When the reaction O-H* + HfCl4 → O-HfCl3* + HCl at a full inhibitor layer of ethanol (bound by EtOH + OH* → C2H5O* + H2O; 5.6 per nm²), less one molecule per cell, on native copper oxide modeled as Cu2O(100) with 5.6 bridging OH nm⁻² (at a gas pressure of 10 Pa, in a 1.43 nm² simulation cell) is calculated with transition-state theory on rev-vdW-DF2//r2SCAN+rVV10 (remark: not checked against measurements; with estimated vibrations), the log₁₀ of the net reaction rate per surface site (s⁻¹) at 150 °C, side reactions ignored is -1.9, the log₁₀ of the net reaction rate per surface site (s⁻¹) at 250 °C, side reactions ignored is -1.7 and the log₁₀ of the net reaction rate per surface site (s⁻¹) at 350 °C, side reactions ignored is -1.4. When the surface reaction CH2CCC_ads → CH2C_ads + C2_ads over Ru(10-15) is calculated with rev-vdW-DF2 (remark: not checked against measurements), the Δ_rE for separately adsorbed species is -0.85 eV. We ran PBEsol ΔSCF on r2SCAN geometries on C on S's site in 2H-MoS2 in P63/mmc (2H polytype, at the measured lattice, charge 0, atom: Mo with 1 C at 2.02 Å and 5 S at 2.41 to 2.44 Å, 2.0 Å from the defect) (remark: such values missed their lab check, which had only other elements) and found that its E_B(Mo 3d) − E_B(Mo 3d, perfect crystal) is -0.16 eV. When the etch reaction AgCl(s) + SMe2(g) → AgCl(SMe2)(g) of bulk AgCl in Fm-3m is calculated with r2SCAN+rVV10, the overall reaction energy per removed atom is 0.95 eV. When dissociative ionization of gaseous Te(SiH3)Cl by electron impact to give TeCl + SiH3⁺ + 2 e⁻ is calculated with r2SCAN-D4//ωB97X-D3(BJ) (remark: not checked against measurements), the thermochemical threshold at 0 K is 10.72 eV. When AlN in P63mc (wurtzite structure, in uniaxial strain normal to (10-10), lateral lattice held) is calculated with DFT (PBEsol), the true tensile stress σ at ε = 1.2% is 4.48 GPa, the true tensile stress σ at ε = 3% is 10.9 GPa, the true tensile stress σ at ε = 6% is 20.7 GPa, the true tensile stress σ at ε = 9% is 29.4 GPa, the true tensile stress σ at ε = 12% is 36.6 GPa and the true tensile stress σ at ε = 15% is 42.1 GPa. When an O atom (neighbours In at 2.05 Å (which has 4 O), In at 2.12 Å (6 O), In at 2.20 Å (5 O); 2.12 Å from the defect) at an O vacancy (charge +2; the missing O was bonded to 4 In; nearest metals In at 2.2 Å, In at 2.5 Å, In at 2.9 Å, In at 3.0 Å and In at 3.6 Å) in amorphous In2O3 (1 eV broadening, energy scale calibrated to ZnO's measured peak) is calculated with LAK with a full core hole on r2SCAN geometries (remark: such values missed their lab check; a learned potential made the glass), the oxygen K-edge XAS onset (0.25 Mb cross-section threshold) is 531.10 eV, the centre of gravity of the oxygen K-edge X-ray absorption spectrum over 528–548 eV is 538.17 eV, the O K-edge XANES peak energy (peak 1 of 3) is 532.7 eV, the O K-edge photoabsorption peak location (no. 2 of 3) is 537.9 eV and the O K-edge absorption peak energy (3rd of 3 peaks) is 546.5 eV. We ran rev-vdW-DF2 on the elementary step SiClCH3* → CH3* + SiCl* over the Si termination of hexagonal MoSi2(10-11) (remark: not checked against measurements) and found that its Δ_rE for separately adsorbed species is -0.16 eV. When the complex of Cl with a Si dangling bond (three Si neighbors) in the vicinity of the Si(001)/Al2O3 interface (0.9 Å deep in Si, interface 1, top Al2O3/Si(001) interface) is calculated with DFT (r2SCAN) (remark: one site in one model; the site was built around H, so may be tight; a lower structure may be missing; not checked against measurements), the energy released on binding a free Cl atom, with the defect in charge state -1 both before and after is 1.98 eV. We ran r2SCAN+rVV10 on rev-vdW-DF2 geometries on an ordered monolayer of the phosphonic acid C4H11O3P (R-PO(OH)2 → RPO3* + H2, R = butyl) on clean Mo(110) (3.58 molecules per square nanometre, with 1 in the computational cell) (remark: not checked against measurements) and found that its energy of reaction per attached molecule starting from the unfunctionalised substrate and the gas (negative if downhill) is -3.80 eV and its bare-surface work function Φ_0 is 4.76 eV. When gaseous Ge(O)H⁻ (singlet, anion of: hydridooxogermanium) is calculated with ωB97X-D3(BJ), the harm. freq. (mode 1/3, ascending) is 735 cm-1, the harm. freq. (mode 2/3, ascending) is 877 cm-1 and the harm. freq. (mode 3/3, ascending) is 1449 cm-1. When the reaction WF6 → WF5* + F* at a full inhibitor layer of acetic acid (bound by AcOH + OH* → C2H3O2* + H2O; 5.4 per nm²), less one molecule per cell, on a-Al2O3 with an OH site density of 7.2 sites/nm² (at a gas pressure of 10 Pa, in a 1.11 nm² simulation cell) is calculated with transition-state theory on rev-vdW-DF2//r2SCAN+rVV10 (remark: not checked against measurements; a higher saddle may lie on the way; a product has no bond to the surface, and might desorb; a surface atom is drawn up, over an unknown barrier; from a constrained structure, not a true saddle; one patch of a glass that a learned potential made; the reference layer relaxed to a lower form; the slab has a lower form; the top may be a constrained point on the way into the layer; with estimated vibrations), the log₁₀ of the net reaction rate per surface site (s⁻¹) at 250 °C, side reactions ignored is -23.2, the log₁₀ of the net reaction rate per surface site (s⁻¹) at 400 °C, side reactions ignored is -18.2 and the log₁₀ of the net reaction rate per surface site (s⁻¹) at 550 °C, side reactions ignored is -15.4. We ran ωB97X-D3(BJ) on the gas-phase reaction HfI4 + Si(O)(OSiH3)2 → Hf(OSiI(OSiH3)2)I3 (second reactant: a molecular model of a silanone, which is an Si=O; surface modeled: silica) and found that its hafnium–iodine distance across the broken bond in the product is 4.66 Å, its Hf-I Mayer BO (cleaved bond, product) is 0.00, its d(Hf–O) of the new bond in the product is 1.90 Å, its Mayer bond order (MBO) of the newly formed Hf–O bond in the product is 1.10, its d(Si–I) of the new bond in the product is 2.41 Å and its Mayer bond order (MBO) of the newly formed Si–I bond in the product is 1.12. When the gas-phase reaction Zr(MeCp)2Me(OMe) + HF → Zr(MeCp)MeF(OMe) + MeCpH is calculated with ωB97M-V//PBE0-D3(BJ) (remark: not checked against measurements; the barrier from the reactants' complex may be much higher), the one-step activation enthalpy at 298 K relative to the separated reactants is 51.4 kJ/mol, the one-step Gibbs free energy barrier at 298 K and 1 bar relative to the separated reactants is 93 kJ/mol, the one-step Gibbs free energy barrier at 500 K and 1 bar relative to the separated reactants is 123 kJ/mol and the one-step Gibbs free energy barrier at 700 K and 1 bar relative to the separated reactants is 154 kJ/mol. We ran r2SCAN-D4//PBE0-D3(BJ) on the gas-phase reaction Fe(C4H6)(CO)3 → Fe(CO)3 + butadiene (C4H6: butadiene) (remark: not checked against measurements) and found that its enthalpy of bond dissociation at 298 K is 260.9 kJ/mol. When a Zn atom (bonded to 4 O; 2.29 Å from the defect) at an O vacancy holding one H (charge -1; as H on metal; the missing O was bonded to 1 Ga and 3 Zn; nearest metals Zn at 1.4 Å, Zn at 1.4 Å, Zn at 1.6 Å, Zn at 3.4 Å and Zn at 3.4 Å) in In-Ga-Zn oxide (amorphous, 1:3:6 metal atomic ratio) is calculated with LAK on r2SCAN geometries (remark: such values missed their lab check; a learned potential made the glass; metals trap two of the electrons, and in HSE06 such forms are almost never as stable as charge +1), the ⁶⁷Zn quadrupolar coupling constant C_Q is 19.0 MHz. When the cleavage of the Si–H bond in the SiH(GeH3)2–H cluster model of SiGe by HF2⁻ in aqueous solution (extra explicit waters: 3, etchant: 1 M, mechanism: associative) is calculated with ωB97M-V/C-PCM//B3LYP-D4 (remark: this method missed its lab check), the ΔG‡(25 °C, largest rise from reactants or any earlier minimum) is 82.5 kJ/mol and the log10 of the Eyring rate constant per bond (s⁻¹) at 25 °C and 1 M etchant is -1.7. When an isolated pair of neutral As and Kr atoms (lowest electronic state found, relative to the separate atoms) is calculated with scalar-relativistic MP2 (remark: not checked against measurements), the interatomic potential energy U(r) at r = 2 Å is 4.164 eV, the interatomic potential energy U(r) at r = 2.2 Å is 2.708 eV, the interatomic potential energy U(r) at r = 2.4 Å is 1.976 eV, the interatomic potential energy U(r) at r = 2.6 Å is 1.096 eV, the interatomic potential energy U(r) at r = 2.8 Å is 0.591 eV and the interatomic potential energy U(r) at r = 3 Å is 0.306 eV. We ran hybrid DFT (HSE06) on tetragonal (P42/nmc) ZrO2 with Lu on 12.5% of the cation sites and Nb on 12.5% of the cation sites (stress-free, one quasi-random Zr24Lu4Nb4O64 cell) (remark: not checked against measurements) and found that its ⟨ε_∞⟩ is 4.71. When the Na interstitial in ZnTe in No. 216 is calculated with r2SCAN+rVV10 with HSE06 band edges + a hydrogenic model with r2SCAN's band mass (remark: a lower state may be missing; spin-orbit coupling matters here, and is left out), the (+/0) thermodynamic transition level above the valence band edge is 2.31 eV and the donor ionization energy (+/0) is 0.02 eV. When an In atom (bonded to 6 O; 3.46 Å from the defect) at interstitial H (charge -1; as H on metal; nearest metals Zn at 1.6 Å, In at 2.1 Å, Zn at 2.8 Å, In at 3.0 Å and Ga at 3.3 Å) in amorphous InGaZnO4 is calculated with LAK on r2SCAN geometries (remark: such values missed their lab check, which had only other elements; a learned potential made the glass; usually not the lowest form at this charge; the sign means little, as η is near 1), the ¹¹⁵In quadrupolar coupling constant C_Q is 197 MHz. When a defect pair of substitutional F on the O site and the H interstitial in ordered Hf0.5Zr0.5O2 in No. 7 (ordered phase of the alloy, minimum-energy defect configuration at each q) is calculated with hybrid DFT (HSE06) (remark: not checked against measurements), the change in defect formation energy at -1.5% volumetric strain under hydrostatic deformation, charge state -2, Fermi level at the VBM is 136 meV, the change in defect formation energy at +1.5% volumetric strain under hydrostatic deformation, charge state -2, Fermi level at the VBM is -129 meV, the change in defect formation energy at -2% biaxial strain in the (001) plane for charge state -2, with the Fermi level at the VBM is 16 meV, the change in defect formation energy at +2% biaxial strain in the (001) plane for charge state -2, with the Fermi level at the VBM is -82 meV, the formation energy change ΔE_form at the VBM for defect charge -2 (uniaxial stress ∥ [100], -1% strain) is -56 meV and the formation energy change ΔE_form at the VBM for defect charge -2 (uniaxial stress ∥ [100], +1% strain) is 42 meV. We ran r2SCAN with semicore states on an O atom (bonded to 1 In, 1 Ga and 1 Zn at 1.78 to 2.16 Å) in In-Ga-Zn oxide (amorphous, 2:2:1 metal atomic ratio) (melt-quench model no. 4, without defects) (remark: such values missed their lab check; a learned potential made the glass) and found that its ¹⁷O quadrupolar coupling constant C_Q is -3.44 MHz. When the gas-phase dissociative electron attachment e⁻ + SiMe3(tBu) → SiMe3⁻ + tBu is calculated with B2GP-PLYP-D3(BJ)//ωB97X-D3(BJ) (remark: not checked against measurements), the thermochemical threshold at 0 K is 2.70 eV. We ran LDA on r2SCAN+rVV10 geometries on a freestanding anatase-phase (I41/amd) TiO2 nanosheet with (112) faces and 6 cation layers (peroxide-type oxygen adsorption on both sides, 1 O per side per 29 Å² cell) (remark: not checked against measurements; these methods wrongly put other TiO2 phases below rutile) and found that its total energy minus the energies of bulk rutile (P42/mnm) and isolated O2 at 0 K is 283.1 meV per cation and its bulk energy difference ΔE (parent crystal minus P42/mnm rutile) is -35.8 meV per cation. We ran DFT (r2SCAN) on oxygen segregated at the Cu(111)∥Ru(0001) coincidence interface (substituting on the most open Cu site, one solute atom per 0.72 nm², matched at 13:12 surface cells, rotated by 16.1°, Ru strained by -2.7% and -2.7%) (remark: not checked against measurements; an idealized interface, with no sites tried inside the Ru; the solute relaxes over 1 Å off that site) and found that its segregation energy relative to an interstitial site in bulk Cu (negative = favorable segregation) is -0.76 eV. We ran r2SCAN-D4//ωB97X-D3(BJ) on gaseous SiH2Et2 (name: diethylsilane) (remark: not checked against measurements) and found that its ionization energy without geometry relaxation is 9.73 eV and its adiabatic ionization energy is 9.02 eV. When the rupture of the Si–N bond of Si(OH)3-N(SiH3)2 (a model cluster for silicon nitride) by a water molecule with the aid of ethane-1,2-diamine in aqueous solution (extra explicit waters: 3, etchant: 1 M, mechanism: associative) is calculated with ωB97M-V/SMD//B3LYP-D4 (remark: this method missed its lab check; the change with temperature is unreliable; ωB97M-V's Si-N barriers are far below those from measured etch rates), the ΔG‡(80 °C, largest rise from reactants or any earlier minimum) is 75.9 kJ/mol and the log10 of the Eyring rate constant per bond (s⁻¹) at 80 °C and 1 M etchant is 1.6. We ran scalar-relativistic r2SCAN on an isolated Rb⁰–Tc⁰ atom pair (lowest-energy state found, ratio of the interatomic potential to the unscreened nuclear repulsion) (remark: not checked against measurements; r2SCAN's free Tc atom has a configuration that isn't the lowest in CCSD(T)) and found that its screening function χ at an internuclear separation of 1.6 Å is 0.00104, its screening function χ at an internuclear separation of 1.8 Å is 0.000480, its screening function χ at an internuclear separation of 2 Å is 0.000234, its screening function χ at an internuclear separation of 2.2 Å is 0.000112, its screening function χ at an internuclear separation of 2.4 Å is 3.71e-05 and its screening function χ at an internuclear separation of 2.6 Å is -2.07e-05. We ran r2SCAN-D4//ωB97X-D3(BJ) on the gas-phase dissociative electron attachment e⁻ + FeCpH → FeH⁻ + Cp (remark: not checked against measurements) and found that its thermochemical threshold at 0 K is 2.76 eV. We ran ωB97M-V//ωB97X-D3(BJ) on the gas-phase dissociation CF3CH=CHF⁺ → CF3CHCF⁺ (rearranged) + H (parent molecule: (E)-1,3,3,3-tetrafluoropropene) (remark: not checked against measurements) and found that its dissociation energy D_0 is 1.03 eV. When the gas-phase dissociative ionization e⁻ + MoPhF5 → MoPhF4⁺ (rearranged) + F + 2 e⁻ is calculated with r2SCAN-D4//ωB97X-D3(BJ) (remark: not checked against measurements; a ground state's spin is unsure), the thermochemical threshold at 0 K is 12.27 eV.